hafnium digermanide (Cmcm), uniaxial strain ∥ [001]: -1% by mTASK → DOS within ~0.2 eV of E_F 0.250 states/eV per atom
PtNiCoAl₃ (P4mm) by SCAN → DOS within ~0.2 eV of E_F 0.443 states/eV per atom
TaZnGaMg (I4̄m2), cell parameters taken from TaZnGaAl by SCAN → DOS within ~0.2 eV of E_F 0.715 states/eV per atom, mean magnitude of the group velocity on the Fermi surface 3.683 10⁵ m/s
AgCuIn (I4mm), (100) plane strained biaxially by -4.5%, remaining dimensions unchanged by WC → DOS within ~0.2 eV of E_F 0.228 states/eV per atom, mean magnitude of the group velocity on the Fermi surface 12.20 10⁵ m/s, E_strain 53.34 meV/atom, ⟨σ_∥⟩ (tension positive) -12.80 GPa
Hf₂Ta₂CN₃ (P4mm), cell parameters taken from Hf₂Zr₂CN₃ by BLYP → DOS within ~0.2 eV of E_F 0.382 states/eV per atom
C15 NbCr₂, uniaxial strain ∥ [110]: +2.4% by PBEsol → DOS within ~0.2 eV of E_F 1.146 states/eV per atom, E_strain 4.550 meV/atom, σ_uniaxial (tensile > 0) 4.592 GPa
W₂IrPt (I4/mmm) by SCAN → DOS within ~0.2 eV of E_F 0.518 states/eV per atom, mean magnitude of the group velocity on the Fermi surface 5.661 10⁵ m/s
ordered Zr₂.₅Ti₀.₅Sn (I4/mmm), sheared by +3% between the [001] and [110] axes by LDA → DOS within ~0.2 eV of E_F 1.191 states/eV per atom, E_strain 4.119 meV/atom, shearing stress 2.142 GPa
Ti3Si (I4/mmm) by HSE06 → DOS within ~0.2 eV of E_F 0.581 states/eV per atom, mean magnitude of the group velocity on the Fermi surface 3.656 10⁵ m/s
LaTiN₂ (P4/mmm), cell parameters taken from LaMoN₂ by LDA → DOS within ~0.2 eV of E_F 0.509 states/eV per atom, mean magnitude of the group velocity on the Fermi surface 2.764 10⁵ m/s
silver(II) oxide (P4₂/mmc) by r2SCAN → DOS within ~0.2 eV of E_F 0.436 states/eV per atom, mean magnitude of the group velocity on the Fermi surface 3.564 10⁵ m/s, orientationally averaged unscreened plasma frequency 3.328 eV, in-plane Drude plasma frequency 2.904 eV, ω_p ∥ c 4.045 eV, ⟨ρλ⟩ (orientational average) 17.65 10⁻¹⁶ Ω m²
hcp gold by LDA → DOS within ~0.2 eV of E_F 0.304 states/eV per atom, mean magnitude of the group velocity on the Fermi surface 12.82 10⁵ m/s
MnGaSi (I4/mmm), (001) biaxial strain, ε = -2% by HISS → DOS within ~0.2 eV of E_F 0.172 states/eV per atom, E_strain 13.00 meV/atom, ⟨σ_∥⟩ (tension positive) -8.283 GPa
AlHfBi (P4/nmm), on the lattice of MgHfBi by vdW-DF2 → DOS within ~0.2 eV of E_F 0.395 states/eV per atom
V₂MoTe₆ (C2/m), uniaxial strain ∥ [010]: -2.25% by r2SCAN → DOS within ~0.2 eV of E_F 0.386 states/eV per atom
HfTi2Li3 (P4/mmm) by HSE06 → DOS within ~0.2 eV of E_F 0.501 states/eV per atom, near-E_F spin polarization -7.38 %, maximum spin magnetic moment on a single atom 1.211 μB